First-principles data

## monoclinic hafnium oxide, P atom occupying an O lattice site (PO), charge 0, spin 1/2, on the O site with 3 Hf at a mean 2.08 Å, about C1 symmetry, nucleus: P with 4 Hf at 2.42 to 2.78 Å and 3 O at 2.59 to 2.76 Å, part of the defect and with the most spin
DD-PBE0 on HSE06 geometries results
remark: this charge is never the stable one
net unpaired spin inside the atomic Voronoi polyhedron: 0.618 electrons

## wurtzite aluminum nitride (P6_3mc, No. 186), C interstitial (C_i), charge +1, spin 1/2, about Cs symmetry, nucleus: Al with 4 N at 1.86 to 1.90 Å, 4.46 Å from the atom with the most spin, mean of 2 alike
hybrid DFT (HSE06) results
net unpaired spin inside the atomic Voronoi polyhedron: 0.002 electrons
s-projected spin magnetization within the atom's PAW sphere: 0.001 electrons
PAW-sphere p spin population of the atom: 0.001 electrons

## diamond cubic silicon, C-Au pair (C_i–Au_Si), charge -2, spin 1/2, about Cs symmetry, nucleus: Si with 4 Si at 2.30 to 2.36 Å, 3.35 Å from the atom with the most spin, mean of 2 alike
hybrid DFT (HSE06) results
net unpaired spin inside the atomic Voronoi polyhedron: 0.042 electrons
s-projected spin magnetization within the atom's PAW sphere: 0.005 electrons
PAW-sphere p spin population of the atom: 0.018 electrons

## zinc-blende Si0.5Ge0.5, F-vacancy pair (F_i–V_Ge), an ordered alloy, charge -2, spin 1/2, about Cs symmetry, nucleus: Ge with 3 Si at 2.39 to 2.45 Å, with the most spin, mean of 2 alike
hybrid DFT (HSE06) results
net unpaired spin inside the atomic Voronoi polyhedron: 0.217 electrons
s-projected spin magnetization within the atom's PAW sphere: 0.059 electrons
PAW-sphere p spin population of the atom: 0.089 electrons

## beta-silicon nitride, Mn atom occupying a Si lattice site (MnSi), charge -2, spin 5/2, about Cs symmetry, nucleus: Si with 4 N at 1.65 to 1.76 Å, 3.13 Å from the atom with the most spin, mean of 2 alike
r2SCAN on HSE06 geometries results
net unpaired spin inside the atomic Voronoi polyhedron: 0.016 electrons

## 4H-silicon carbide (P6_3mc, No. 186), Cu atom occupying a Si lattice site (CuSi), 4H polytype, charge +1, spin 1, on the hexagonal site of Si, about C1 symmetry, nucleus: Si with 4 C at 1.87 to 1.89 Å, 1.87 Å from the atom with the most spin
DD-PBE0 on HSE06 geometries results
net unpaired spin inside the atomic Voronoi polyhedron: 0.009 electrons

## disilicon dinitride oxide (Cmc2_1, No. 36), vacancy-N pair (VO–NO), charge 0, spin 1/2, about Cs symmetry, nucleus: Si with 4 N at 1.69 to 1.73 Å, 1.69 Å from the atom with the most spin, mean of 2 alike
DD-PBE0 on HSE06 geometries results
net unpaired spin inside the atomic Voronoi polyhedron: 0.001 electrons

## α-quartz silica (P3_221, No. 154), Sc atom occupying a Si lattice site (ScSi), charge 0, spin 1/2, about C1 symmetry, nucleus: Si with 4 O at 1.60 to 1.63 Å, 4.17 Å from the atom with the most spin
DD-PBE0 on HSE06 geometries results
remark: HSE06, which gave the structure, may spread the hole too far
net unpaired spin inside the atomic Voronoi polyhedron: 0.000 electrons

## monoclinic zirconia, Cu atom occupying a Zr lattice site (CuZr), charge -2, spin 1/2, about C1 symmetry, nucleus: Cu with 4 O at 1.91 to 2.10 Å, part of the defect and with the most spin
PBEsol on HSE06 geometries results
net unpaired spin inside the atomic Voronoi polyhedron: 0.590 electrons

## ordered Hf0.5Zr0.5O2 (Pc, No. 7), Ti atom occupying a Hf lattice site (TiHf), polar orthorhombic phase, Hf and Zr in alternate (001) planes, charge -1, spin 1/2, about C1 symmetry, nucleus: Hf with 7 O at 2.04 to 2.30 Å, 3.75 Å from the atom with the most spin
r2SCAN on HSE06 geometries results
net unpaired spin inside the atomic Voronoi polyhedron: 0.002 electrons

## sapphire (alumina), Fe atom occupying an Al lattice site (FeAl), charge -2, spin 3/2, about C3 symmetry, nucleus: Fe with 6 O at 2.02 to 2.29 Å, part of the defect and with the most spin
hybrid DFT (HSE06) results
net unpaired spin inside the atomic Voronoi polyhedron: 2.814 electrons
s-projected spin magnetization within the atom's PAW sphere: 0.012 electrons
PAW-sphere p spin population of the atom: 0.022 electrons
atomic d spin population ρd (PAW sphere): 2.743 electrons

## zinc-blende indium phosphide (F-43m, No. 216), In-site vacancy (VIn), charge 0, spin 1/2, about Cs symmetry, nucleus: In with 4 P at 2.55 to 2.56 Å, 4.33 Å from the atom with the most spin
DD-PBE0 on HSE06 geometries results
remark: a lower, rearranged state exists; the state is in doubt
net unpaired spin inside the atomic Voronoi polyhedron: 0.017 electrons